Q: What does r2SCAN meta-GGA give for an As dangling bond (backed by two Ga and one Al) with added H near the interface of Al2O3 on As-terminated GaAs(001) (1.0 Å into the GaAs from interface 2, the lower As-terminated (001) face of GaAs against Al2O3) (remark: one site in one model; a lower structure may be missing; leaves out a rebonding of the stack that the other functionals include; not checked against measurements)?
A: The H binding energy (positive if bound) relative to interstitial H 7.3 Å into GaAs, Fermi level at the GaAs VBM is 0.21 eV, the dissociation energy to interstitial H 7.3 Å inside the GaAs, Fermi level at the middle of the GaAs band gap is 1.06 eV and the H trapping energy relative to the H interstitial 7.3 Å into GaAs (positive = bound), EF = EC of GaAs is 1.31 eV.